Calculated properties

| Formula | Symmetry | System | Functional | Result |
|---|---|---|---|---|
| CuCaLiS₂ | P3m1 | - | r2SCANh | volume per atom 17.6 Å^3/atom |
| Al₃Be₆MgCa₂P₉ | P6₃ | compare: mixture | BEEF-vdW | BEEF-vdW formation energy -0.589 eV per atom; standard deviation σ_BEEF of the formation energy E_f 0.166 eV per atom; uncertainty in the energy above the competing-phase mixture 6 meV atom⁻¹; share of ensemble functionals that energetically favor it over the mixture of competing phases 0.00 % |